Simulation summary

With CCSD(T)//ωB97X-D3(BJ), we obtain for the gas-phase reaction HF + cyclo[OSiH2OSiH2] → HOSiH2OSiH2F (second reactant: a molecular model of a siloxane ring of two Si; surface modeled: silica) (remark: not checked against measurements) an enthalpy of the singlet transition state relative to the separated reactants at 298 K of 33.9 kJ mol⁻¹.

Calculations on the reaction O-H* + AlMe2Cl → O-AlMeCl* + CH4 (first ligand exchange) on non-crystalline Ta2O5 with 4.7 surface OH per nm² (1.27 nm² cell) with rev-vdW-DF2//r2SCAN+rVV10 (remark: r2SCAN+rVV10 missed its lab check on barriers; one patch of a glass that a learned potential made; other bonds change too) yield an activation barrier from the adsorbed state of 0.62 eV.

With ωB97M-V/SMD//B3LYP-D4 with 12 explicit outer waters, we obtain for the aqueous half-reaction [AsO(OH)3] + 2 e⁻ ⇌ [AsO2(OH)]²⁻ + H2O (remark: the method's mean absolute error on like measurements is 0.19 V) a standard reduction potential vs. SHE of -0.25 V.

Calculations on an inhibitor layer of thiophene (bound by thiophene → C4H4S*) on bare ruthenium(0001) (1.57 nm² cell) with rev-vdW-DF2//r2SCAN+rVV10 (remark: r2SCAN+rVV10 missed its lab check on layers' densities and losses; a denser layer of further products may form) yield an areal density at saturation (limit: no sites left, or further molecules bound more than 2.2 eV less strongly than the first) of 2.5 molecules per nm².

Calculations on the tetragonal (P42/nmc) phase of HfO2 doped with Ca on 9.38% of cation sites, with 4.69% of the O sites vacant for charge compensation (stress-free, one quasi-random Hf29Ca3O61 cell) with r2SCAN+rVV10 (remark: the tetragonal cell is distorted, and is tetragonal only on average; the cell is held, and may deform if free; nearer to cubic than to tetragonal) yield a Z*(Ca), mean of 2.53 e, a Z*(Hf), mean of 5.16 e and a Z*(O), mean of -2.58 e.

With HSE06 ΔSCF on r2SCAN+rVV10 geometries, we obtain for a surface Al atom (bonded to 2 F and O, and to 2 F of the adsorbate; 0.9 Å below the adsorbate-free surface's top heavy atom) beside reacted NF3 (split into NO (with O from the slab, with no bond to the surface) and 3 × F (on Al)) on amorphous Al2O3 bearing 7.2 fluorine atoms per square nanometer (coverage 0.90 per nm²) (remark: its lab check passed, but had no case like this; one small patch, and a learned potential made the glass; the surface is metastable, as it has a lower form; its calibration, in a metal, may not carry over; other products may be lower) an Al 2p3/2 core-electron binding energy (CEBE) from the adsorbate-free substrate's vacuum level on a scale anchored to one measured line of 82.05 eV.

Calculations on the gas-phase reaction SiH4 → SiH2 + H2 with ωB97M(2)//PBE0-D3(BJ) yield a ΔH_298K for the reaction of 240.9 kJ mol⁻¹.

With DD-RSH-CAM, we obtain for interstitial Cl in cubic Sc2O3 (space group Ia-3) (remark: a lower state may be missing; a charge may not be stable; this method missed its lab check on levels) a 0–0 transition energy for electron capture starting from charge state 0 of 4.57 eV, a relaxation energy E_rel (electron capture, initial charge 0) of 1.82 eV, an average phonon energy for electron capture in charge state 0 of 54 meV, a lower bound on the Huang–Rhys factor S for electron capture in charge state 0 of 33.7, a classical electron capture barrier for charge state 0 of 1.04 eV and a photoluminescence peak energy for radiative recombination of a conduction-band electron with the defect in charge state 0 of 2.75 eV.

Calculations on the reaction [C2H3O2]* + Hf(MeCp)2Me(OMe) → Me* + [C2H3O2]Hf(MeCp)2(OMe)* (Hf(MeCp)2Me(OMe) = methoxo(methyl)bis(methylcyclopentadienyl)hafnium) at a full inhibitor layer of acetic acid (bound by AcOH → C2H3O2* + ½ H2; 6.7 per nm²) on bare copper(111) (1.48 nm² cell) with r2SCAN+rVV10 (remark: not checked against measurements; a product has no bond to the surface, and might desorb) yield a reaction energy to the adsorbed products, relative to the separated reactants of -0.83 eV.

Calculations on the attack of water that breaks the Ge–Ge bond of the SiGe cluster model GeH(GeH3)(SiH3)-GeH3 in the aqueous phase (3 further explicit waters, in pure water, direct path with no adduct) with PBE0-D3(BJ)/SMD//B3LYP-D4 (remark: this method missed its lab check; in ωB97M-V/SMD it lies below a neighboring minimum, so is no barrier from that side) yield a free-energy change from the separated reactants to the second transition state (Ge–O bond scission accompanied by hydrogen transfer) at 25 °C of 163.6 kJ mol⁻¹.

Calculations on the reaction Si-H* + SiMe3(NMe2) → Si-SiMe3* + HNMe2 (ligand exchange on a hydrogen-ended surface) on Si(111) whose outermost Si atoms each hold one H (1.15 nm² cell) with r2SCAN+rVV10 (remark: not checked against measurements) yield an activation barrier from the adsorbed state of 1.46 eV, a transition state energy with respect to the isolated reactants of 1.08 eV, an Ea,rev (from adsorbed products) of 1.23 eV and an Ea,overall incl. desorption (largest energy increase from any state to a later one) of 1.46 eV.

With DD-PBE0 on HSE06 geometries, we obtain for Mg on Si's site next to a vacancy of C in 4H-SiC (space group P63mc) (4H polytype, charge +1, spin 1/2, on the hexagonal site of Si and the quasi-cubic site of C, about C1 symmetry, nucleus: C with 3 Si at 1.85 to 1.86 Å and 1 Mg at 2.21 Å, with the most spin) an isotropic ¹³C hyperfine coupling constant of 38.8 MHz, a dipolar part of the ¹³C hyperfine interaction, (A∥ − A_iso)/2 of 46.3 MHz and a net spin within the atom's Voronoi cell of 0.490 electrons.

With B3LYP-D4/C-PCM, we obtain for the second transition state in the aqueous oxidation of the Si-Si bond of Si(OSiH3)2(SiH3)-SiH3 (a cluster model of silicon under its native oxide) by H2O2 (3 further explicit waters, etchant at 1 mol/L, multistep oxidation; at this point: Si-O forms, Si-Si breaks, O-O breaks and H transfer) a silicon–silicon separation along the bond to the leaving group of 2.501 Å and an imaginary-mode frequency νi (magnitude) of 376 cm^-1.

With r2SCAN+rVV10, we obtain for In-substituted wurtzite Al0.75Sc0.25N (4.17% cation-site substitution) (stress-free, one quasi-random Al34Sc12In2N48 cell, single domain) (remark: not checked against measurements) a piezoelectric modulus e33 of 2.12 C m⁻², a piezoelectric modulus e31 of -0.70 C m⁻², a piezoelectric modulus e15 of -0.29 C m⁻² and an e31,eff of a substrate-clamped thin film of -1.76 C m⁻².

With ωB97M-V/C-PCM//B3LYP-D4, we obtain for the Si–H oxidation reaction of Si(OH)F2-H with the HO2⁻ ion in aqueous solution (3 further explicit waters, etchant at 1 mol/L, multistep oxidation) (remark: this method missed its lab check) a Gibbs energy change ΔG for forming the prereaction complex from the separated reactants at 25 °C of -35.7 kJ mol⁻¹, a free energy of the adduct intermediate relative to the isolated reactants at 25 °C of -52.5 kJ mol⁻¹ and a G_rel of the product complex (25 °C, reference: infinitely separated reactants) of -498.3 kJ mol⁻¹.

Calculations on the gas-phase reaction Ti(NMe2)4 → Ti(NMe2)3 + NMe2 with a collision-limit estimate on ωB97M-V//PBE0-D3(BJ) (remark: not checked against measurements; unsure, as CCSD(T) disagrees) yield a log10 of an upper bound on the high-pressure rate constant in s⁻¹ at 200 °C of -15.1, a log10 of an upper bound on the high-pressure rate constant in s⁻¹ at 300 °C of -9.0 and a log10 of an upper bound on the high-pressure rate constant in s⁻¹ at 400 °C of -4.8.